We ran r2SCAN on r2SCAN+rVV10 geometries on a B atom (bonded to 4 H and B) of intact adsorbed B2H6 on bare NiSi(010), in the setting Pnma, whose b is the shortest axis (coverage 0.89 per nm²) (remark: the thin slab distorts; the surface is metastable, as it has a lower form; at best metastable, as a reacted form is lower; a bond of the surface opens) and found that its Bader charge on B in the ground state is 1.79 e, its Bader charge on B in the core-hole state, including the charge of the hole is -0.22 e and its Bader electrons gained by the adsorbate upon core-hole creation (overestimates the charge transfer) is 0.80.

When an O atom (bonded to 4 In; 3.05 Å from the defect) at interstitial H (charge -1; as a hydroxyl; nearest metals In at 2.6 Å, In at 2.6 Å, In at 2.8 Å, In at 2.9 Å and In at 3.0 Å) in In2O3 (amorphous) is calculated with LAK on r2SCAN geometries (remark: such values missed their lab check; a learned potential made the glass; it may ionize in a larger cell; metals trap two of the electrons, and in HSE06 such forms are almost never as stable as charge +1; includes a lasting rearrangement of the glass), the C_Q (e²qQ/h) of ¹⁷O is -0.92 MHz.